trigonal Mg₂S₄Si in P-3m1 / r2SCAN / lattice constant a 7.354 Å / lattice constant c 5.943 Å / density 2.445 g/cm³ / mean distance to the nearest neighbour 2.261 Å